Simulation summary

| compound | system | method | remark | result |
|---|---|---|---|---|
| α-Al2O3 (surface orientation (0001), no adsorbates) | ordered monolayer of the phosphonic acid C6H7O3P (R-PO(OH)2 → RPO3H* + H*, R = phenyl, H* on a surface anion), 5.11 molecules per nm², 2 per cell | rev-vdW-DF2 | this kind of calculation missed its lab check; such changes were mostly too negative; protons moved, so the layer isn't quite the equation's product; includes a rearrangement of the surface | Φ_coated − Φ_uncoated (step in E_vac at zero band bending) -0.60 eV |
| pristine (111) facet of Cu | ordered monolayer of the phosphonic acid C12H24F3O3P (R-PO(OH)2 → RPO3H* + ½ H2, R = 12,12,12-trifluorododecyl), 4.55 molecules per nm², 1 per cell | rev-vdW-DF2 | this kind of calculation missed its lab check; such changes were mostly too negative | change in work function after coating (Δφ) -0.11 eV |
| bare monoclinic HfO2(001) substrate | ordered monolayer of the thiol C11H24OS (R-SH → RS* + H*, R = 11-hydroxyundecyl, H* on a surface anion), 2.53 molecules per nm², 2 per cell | rev-vdW-DF2 | this kind of calculation missed its lab check; such changes were mostly too negative; includes a rearrangement of the surface | Φ_coated − Φ_uncoated (step in E_vac at zero band bending) -1.12 eV |
| bare rutile TiO2(110) | ordered monolayer of the thiol C4H10S (R-SH → RS* + H*, R = butyl, H* on a surface anion), 5.23 molecules per nm², 2 per cell | optB88-vdW on rev-vdW-DF2 geometries | this kind of calculation missed its lab check; sensitive to the slab's thickness; such changes were mostly too negative; not every molecule is bonded to the surface; protons moved, so the layer isn't quite the equation's product | Φ_coated − Φ_uncoated (step in E_vac at zero band bending) -0.97 eV |
| bare W(110) | ordered monolayer of the sulfonic acid C8H18O3S (R-SO3H → RSO3* + ½ H2, R = octyl), 3.54 molecules per nm², 1 per cell | optB88-vdW on rev-vdW-DF2 geometries | this kind of calculation missed its lab check; such changes were mostly too negative; noisy by about 0.05 eV | change in work function after coating (Δφ) -3.07 eV |
| pristine (0001) facet of Ru | ordered monolayer of the phosphonic acid C12H11O3P (R-PO(OH)2 → RPO3H* + ½ H2, R = biphenyl-4-yl), 4.54 molecules per nm², 2 per cell | rev-vdW-DF2 | this kind of calculation missed its lab check; such changes were mostly too negative | change in work function after coating (Δφ) -2.80 eV |